Calculated properties

With r²SCAN on r²SCAN+rVV10 geometries, we obtain for intact adsorbed SiMe3(OEt) on clean TiN(100) surface (at a coverage of 0.86/nm²) a work function with the adsorbate of 2.03 eV.
Calculations on reacted F2 (split into 2 × F (on W)) on bare W(110) (coverage 0.88 per nm²) with r²SCAN on r²SCAN+rVV10 geometries (remark: other products may be lower) yield a work function with the adsorbate of 4.96 eV.
With r²SCAN on r²SCAN+rVV10 geometries, we obtain for intact adsorbed O2 on Ir(111) surface with a 1/4 ML (2×2) oxygen overlayer in fcc hollow sites (at a coverage of 0.98/nm²) a work function with the adsorbate of 5.96 eV.
Calculations on intact adsorbed BuOH on Mo(110), with half a layer of O in threefold hollows (2×1) (coverage 0.89 per nm²) with r²SCAN on r²SCAN+rVV10 geometries yield a work function with the adsorbate of 4.15 eV.